{"formula": "LaAgGa2", "sg": "Cmcm", "xc": "HSE", "calculated band gap [eV]": 0.00}